α-cristobalite SiO2(101) with 4.9 single silanols per nm², band of the O-H stretch of weakly hydrogen-bonded OH bonded to Si (the higher in wavenumber of 2 such; 3 modes per cell) at the reacting site before the step O-H* + HfCl4 → O-HfCl3* + HCl, 1.6 nm² cell by r2SCAN+rVV10 (remark: such values missed their lab check in r2SCAN+rVV10; rough for a hydrogen-bonded group) => fundamental frequency in the Morse oscillator model 3582 cm⁻¹
hydroxylated m-HfO2(-111) surface (OH coverage: 2.3 nm⁻² terminal, 2.3 nm⁻² bridging), band of the O-H stretch of weakly hydrogen-bonded OH bonded to Hf (2 modes per cell) at the reacting site after the step Mo(CO)6 → Mo(CO)5* + CO, 1.3 nm² cell by r2SCAN+rVV10 (remark: such values missed their lab check in r2SCAN+rVV10; the product may have lower forms; rough for a hydrogen-bonded group) => fundamental frequency in the Morse oscillator model 3615 cm⁻¹